{"formula": "Ba4 Bi3 Fe1 O12", "sg": "Im-3m", "case": "neutral oxygen vacancy defect (next to 2 Bi), 40 atoms/cell", "xc": "r²SCAN", "remark": "doubtful", "spin polarisation near the Fermi level [%]": 9.58, "net spin moment of the cell [μB]": 8.36}
{"formula": "Hf2 S2 Se1 Te1", "sg": "Pm", "xc": "HSE06+D3(BJ)", "calculated band gap [eV]": 0.5}
{"formula": "Au1 Ca1 Sb1", "case": "(10-10) film, roughly 8 angstroms thick", "xc": "GGA-PBEsol", "electron affinity [eV]": 4.2}
{"formula": "Ga1 Mo1 Ni14", "sg": "P4/mmm", "case": "neutral interstitial hydrogen, 32-atom cell, μi = μi(pure element)", "xc": "r²SCAN", "defect formation energy [eV]": 0.0}
{"formula": "Ca6Mg5Al", "sg": "C2/m", "case": "neutral Ca vacancy (next to 2 Al, 6 Ca and 6 Mg), 24-atom cell, from the pure elements", "xc": "optB88-vdW", "remark": "doubtful: it includes the strain energy of another functional's geometry", "defect formation energy [eV]": 1.4}
{"formula": "Cd4 Se7 Te1 Zn4", "sg": "P3m1", "xc": "r²SCAN", "energy of formation [eV per atom]": -0.7}
{"formula": "Bi1 In4", "sg": "C2/m", "xc": "WC", "calculated band gap [eV]": 0.0}
{"formula": "Ag2 In1 (010)", "sg": "Pnma", "case": "thickness t = 4.2 Å", "xc": "r²SCAN", "work function [eV]": 4.1}
{"formula": "Co1 Cu1 O3", "sg": "R-3", "xc": "BEEF-vdW", "density of states within about 0.4 eV of the Fermi level [states/eV per atom]": 0.839}
{"formula": "NbCr2Pd9", "sg": "P4/mmm", "case": "neutral Pd vacancy (site 3 of 4), 48-atom cell, from the pure elements", "xc": "r2SCAN+rVV10", "remark": "doubtful: it includes the strain energy of another functional's geometry", "defect formation energy [eV]": 2.0}
{"formula": "Hf4 S1 Se9 Ta1", "sg": "P1", "xc": "r2SCAN+D3(BJ)", "lattice constant a [Å]": 3.677, "lattice constant b [Å]": 7.209, "lattice constant c [Å]": 14.15}
{"formula": "Ni7 Ru1", "sg": "Fm-3m", "case": "copper substituting for ruthenium, 1 out of 4", "xc": "r²SCAN", "density of states within about 0.4 eV of the Fermi level [states/eV per atom]": 1.053, "spin polarisation near the Fermi level [%]": -61.58, "net spin moment of the cell [μB]": 25.73, "largest spin moment on one atom [μB]": 1.462}
{"formula": "Cd3 Se2 Te2 Zn1", "sg": "Amm2", "xc": "HSE", "lattice constant a [Å]": 4.400, "lattice constant b [Å]": 8.877, "lattice constant c [Å]": 12.49}
{"formula": "β-UNiO4", "case": "neutral oxygen vacancy defect (next to 2 Ni and 1 U), 24-atom cell, μi = μi(pure element)", "xc": "GGA-PBEsol", "defect formation energy [eV]": 2.7}
{"formula": "Ca1 Fe4 La3 O12", "sg": "Pm", "xc": "r2SCAN+rVV10", "density of states within about 0.4 eV of the Fermi level [states/eV per atom]": 0.226, "spin polarisation near the Fermi level [%]": 0.44, "largest spin moment on one atom [μB]": 3.825}
{"formula": "Pt8 W1", "sg": "I4/mmm", "xc": "r2SCAN+SOC", "density of states within about 0.2 eV of the Fermi level [states/eV per atom]": 0.847}